* LaAuSn [P6_3mc, No. 186], +1% isotropic strain within the (0001) plane: PET-OMat-S (machine-learned potential) strain-induced change in total energy 2.176 meV per atom, average in-plane stress (tensile positive) 1.314 GPa